Computed values

Task: estimate the r2SCAN meta-GGA result for HfNi2Si2 deposited on GaP(001).
Answer: areal energy density of the interface 0.96 J m-2

Task: estimate the r2SCAN meta-GGA result for ScCu2Ga deposited on AlSb(110).
Answer: areal energy density of the interface 0.05 J m-2

Task: estimate the r2SCAN meta-GGA result for Ho deposited on AlGaAs2(110).
Answer: areal energy density of the interface -3.19 J m-2

Task: estimate the r2SCAN meta-GGA result for TaPd2 deposited on β-Ga2O3(010).
Answer: areal energy density of the interface 1.07 J m-2

Task: estimate the r2SCAN meta-GGA result for PdCu deposited on CdZnTe2(001).
Answer: areal energy density of the interface 0.32 J m-2

Task: estimate the r2SCAN meta-GGA result for V3Pd on AlN(10-10).
Answer: areal energy density of the interface 1.83 J m-2

Q: What does r2SCAN meta-GGA give for ScAs on F-terminated diamond(111)?
A: The areal energy density of the interface is -4.59 J m-2.

Q: What does r2SCAN meta-GGA give for TaSn2 deposited on Si(111)?
A: The areal energy density of the interface is 0.74 J m-2.

Q: What does r2SCAN meta-GGA give for PdGe deposited on 6H-SiC(0001)?
A: The areal energy density of the interface is 1.60 J m-2.

Task: estimate the r2SCAN meta-GGA result for Ru2Si on ZnTe(110).
Answer: areal energy density of the interface 1.42 J m-2

Q: What does r2SCAN meta-GGA give for LaPd5 on diamond(111)?
A: The areal energy density of the interface is 3.33 J m-2.

Task: estimate the r2SCAN meta-GGA result for Hf deposited on Ge(110).
Answer: areal energy density of the interface -0.95 J m-2

Task: estimate the r2SCAN meta-GGA result for Zr5Si3 on Si(001), with segregated Ti.
Answer: areal energy density of the interface 0.67 J m-2

Task: estimate the r2SCAN meta-GGA result for TaPd2 on c-BN(110).
Answer: areal energy density of the interface 3.72 J m-2

Task: estimate the r2SCAN meta-GGA result for W deposited on InGaAs2(001).
Answer: areal energy density of the interface 1.88 J m-2

Q: What does r2SCAN meta-GGA give for CrB deposited on SiGe(110)?
A: The areal energy density of the interface is 1.76 J m-2.

Task: estimate the r2SCAN meta-GGA result for Nb deposited on ZnO(10-10).
Answer: areal energy density of the interface -0.74 J m-2

Task: estimate the r2SCAN meta-GGA result for Pd5B2 deposited on AlN(0001).
Answer: areal energy density of the interface 1.81 J m-2

Q: What does r2SCAN meta-GGA give for Hf2Si deposited on Si(111), with La segregated at the interface?
A: The areal energy density of the interface is 0.52 J m-2.

Q: What does r2SCAN meta-GGA give for Zr3Ga2 deposited on H-terminated diamond(001)?
A: The areal energy density of the interface is 1.97 J m-2.

Q: What does r2SCAN meta-GGA give for PdSi deposited on AlGaAs2(001)?
A: The areal energy density of the interface is 0.88 J m-2.

Task: estimate the r2SCAN meta-GGA result for NbPtSi deposited on Ga2AsP(001).
Answer: areal energy density of the interface 1.17 J m-2

Q: What does r2SCAN meta-GGA give for RuB2 deposited on AlAs(001)?
A: The areal energy density of the interface is 1.68 J m-2.

Q: What does r2SCAN meta-GGA give for NiSi2 on In2AsP(110)?
A: The areal energy density of the interface is 0.96 J m-2.